Ba3MgNb2O9 in P-3m1 by r²SCAN => electron DOS effective mass 1.0 m0, N$_{c}$ at room temperature 2.6e+19 cm⁻³, ΔE to next CB 0.09 eV, m$_{h}$* 2.1 m0, density-of-states mass m$_{d}$* for holes 6.7 m0, valence-band effective DOS at room temperature 4.4e+20 cm⁻³
U$_{2}$Np$_{3}$TaN$_{6}$ in C2/m by HSE => theoretical bandgap 0.00 eV